Calculated properties

According to r2SCAN on r2SCAN+rVV10 geometries, intact adsorbed HfCp(NMe2)3 on a-SiO<sub>2</sub> with OH coverage of 4.1 nm⁻² (adsorbed at an areal density of 0.69/nm²) (remark: one small patch, and a learned potential made the glass; the surface is metastable, as it has a lower form; at best metastable, as a reacted form is lower) has a shift of the vacuum level by the adsorbate (relative to the adsorbate-free surface) of -0.83 eV.